At the mBEEF level, the (110) surface plane of rocksalt PuTe (6.5 Å thick) shows a magnetization M of 3.00 μ_B/atom.

At the r2SCAN level, the (001) surface plane of tetragonal MnGaGe (space group I4/mmm) (17.2 Å thick) shows a magnetization M of 1.10 μ_B/atom.

According to WC, the (010) surface plane of orthorhombic WVO4 (space group Pbcn) (16.6 Å thick) (remark: not the ground state) has a magnetization M of 0.36 μ_B/atom.

At the PBEsol level, tetragonal MnFeAu4Zn2 (space group P4/mmm) shows a magnetization M of 0.84 μ_B/atom.

At the WC level, the (110) surface plane of Ni (7.3 Å thick) shows a magnetization M of 0.66 μ_B/atom.

At the WC level, the (11-20) surface of BaVF6 (space group R-3) (7.4 Å film) shows a magnetization M of 0.12 μ_B/atom.

At the HSE06 level, the (010) surface of Fe2Pt3 (space group Fdd2) (12.9 Å film) (remark: doubtful: the cells may be in different spin or electronic states, so their differences needn't come from the stated change) shows a magnetization M of 1.59 μ_B/atom.

According to PBEsol+SOC, Fe5Co3 (space group I4/mmm) has a magnetization M of 2.29 μ_B/atom.

At the PBEsol level, monoclinic Fe3Pd2Pt2Ni2 (space group Cm) shows a magnetization M of 1.26 μ_B/atom.

According to HSE06, the (100) surface plane of monoclinic RuCo2Ni2 (space group C2/m) (7.2 Å thick) has a magnetization M of 1.37 μ_B/atom.

At the PBEsol level, a (100) film of Ti2In5 (~10 Å thick, outermost In replaced by Cd) shows a magnetization M of 0.20 μ_B/atom.

According to r2SCAN, trigonal Co2Ag (space group P-3m1) has a magnetization M of 1.23 μ_B/atom.

According to HSE06+D3, a sheet of monoclinic MgMoF6 (space group C2/m) (2 layers thick) has a magnetization M of 0.25 μ_B/atom.

According to r2SCAN, the (101) surface plane of tetragonal Fe4Al3 (space group I4/mmm) (8.7 Å thick) has a magnetization M of 1.45 μ_B/atom.

According to PBEsol, the (110) surface of TiVRuSn (space group F-43m) (11.1 Å film) has a magnetization M of 0.69 μ_B/atom.

At the PBEsol level, the (001) surface of CrNiP (space group Pnma) (6.7 Å film) (remark: not the ground state) shows a magnetization M of 0.66 μ_B/atom.

At the r2SCAN level, the (010) surface plane of monoclinic Ru3CoNi2 (space group Cm) (5.2 Å thick) shows a magnetization M of 0.67 μ_B/atom.

According to MS-B86bl, the (110) surface plane of Heusler TaCo2Ga (8.3 Å thick) (remark: doubtful) has a magnetization M of 0.30 μ_B/atom.

At the HISS level, monoclinic Hf4VS8Se2 (space group Cm) shows a magnetization M of 0.07 μ_B/atom.

At the r2SCAN level, the (110) surface plane of tetragonal Mg2TiAu3 (space group P4/mmm) (6.7 Å thick) (remark: doubtful) shows a magnetization M of 0.19 μ_B/atom.

According to PBEsol, the (100) surface plane of tetragonal YFe2BSi (space group I4mm) (5.6 Å thick) has a magnetization M of 0.58 μ_B/atom.

According to HSE06, Fe10Si (space group C2/m) has a magnetization M of 2.49 μ_B/atom.

According to HSE06, Ti2AgAu3Ga2 (space group P4mm) has a magnetization M of 0.30 μ_B/atom.

At the HSE06 level, the (11-20) surface plane of rhombohedral Co3Ni (space group R-3m) (7.3 Å thick) shows a magnetization M of 1.67 μ_B/atom.